| Crystal | Symmetry | Functional | Remark | Result |
|---|---|---|---|---|
| La2Pd3PtGe4 | P-4m2, #115 | r²SCAN | - | unscreened Drude plasma energy 4.47 eV; lowest bare plasma energy over all polarisations 2.84 eV; lowest volume plasmon energy Ep 12.91 eV; quasi-static Q_LSPR (−ε1/ε2) at 633 nm 0.22; solar absorptivity of the opaque material 41 %; fraction of daylight transmitted by a 10-nm-thick film 36 % |
| Ba2BiRuO6 | Fm-3m, #225 | r²SCAN | - | average partial charge on barium by Bader partitioning 1.60 e; average partial charge on bismuth by Bader partitioning 2.00 e; average partial charge on ruthenium by Bader partitioning 2.11 e; average partial charge on oxygen by Bader partitioning -1.22 e |
| Fr2RbEuF6 | Fm-3m | r²SCAN | - | total magnetic moment per atom 0.6 μ_B/atom |
| Ta3ZnC2 | P63/mmc | r²SCAN | - | mean Ta Bader volume 13.1 Å³; mean Zn Bader volume 17.7 Å³; mean C Bader volume 11.2 Å³ |
| ZrAuGe | Pnma, #62 | r²SCAN | - | bare plasma frequency ωpl 2.95 eV; vF,rms 3.89 ×10⁵ m/s; ρ0 × λ 22.7 ×10⁻¹⁶ Ω m²; lowest plasma frequency ωp 2.55 eV; maximum plasma energy ħω_p 3.46 eV; best-axis ρλ 16.4 ×10⁻¹⁶ Ω m² |
| BaMn2V2O8 | R-3 | r²SCAN+U | - | E above hull 12 meV atom⁻¹; density 4.58 g/cm³ |
| Cu3Nb14S24 | P1, #1 | r²SCAN | - | Cu–S nearest-neighbor distance 2.19 Å; Nb–S nearest-neighbor distance 2.45 Å |
| La4IrGa3 | Pmm2, #25 | r²SCAN | - | volume 27 Å3/atom |
| Na3GaBr4 | Cmmm | r²SCAN+rVV10 | - | Ga 4s electron count per atom (filled states) 1.9; occupied Ga 4s band centre relative to the VBM -2.91 eV; Ga 4p electron count per atom (filled states) 1.0; Br 4p electron count per atom (filled states) 5.6; occupied Br 4p band centre relative to the VBM -2.34 eV |
| MgAu3Al2 | P4/mmm, #123 | r²SCAN | - | resistivity × MFP, worst axis 11.2 ×10⁻¹⁶ Ω m² |
| double perovskite NaNd2IrO6 | - | r²SCAN | - | 46 component of the elastic stiffness tensor in Voigt notation -2.3 GPa |
| AgRhAsO6 | P-31c, #163 | r²SCAN | - | volume 11 Å3/atom |
| V3CS3 | P21/m, #11 | r²SCAN | - | resistivity × MFP, worst axis 428 ×10⁻¹⁶ Ω m² |
| Cr3Rh4Ir | I4/mmm, #139 | r²SCAN | metallic, and in good metals electrons carry most of the heat | K/G 1.52; compressional wave velocity 5.91 km/s; transverse elastic wave velocity vt 3.50 km/s; vm 3.88 km/s; TD 483 K; κL,min 1.3 W m-1 K-1 |
| Rb2Au2UTe4 | C2/m, #12 | r²SCAN+rVV10 | - | absolute value of the spin moment μS at the U site (SOC included) 2.12 μB |
| TiV | P4/nmm | r²SCAN | - | mean Ti Bader volume 14.6 Å³; mean V Bader volume 17.1 Å³ |